{"formula": "gas-phase dissociative ionization e⁻ + Zr(MeCp)Me(OMe) → ZrMe(OMe)⁺ + MeCp + 2 e⁻", "xc": "PBE0-D3(BJ)//ωB97X-D3(BJ)", "remark": "not checked against measurements", "thermochemical onset at 0 K [eV]": 10.39}
{"formula": "gas-phase dissociative electron attachment e⁻ + pyrrolidine → C4H8N (SMILES [CH]1CCCN1) + H⁻", "xc": "B2GP-PLYP-D3(BJ)//ωB97X-D3(BJ)", "remark": "not checked against measurements", "thermochemical onset at 0 K [eV]": 3.21}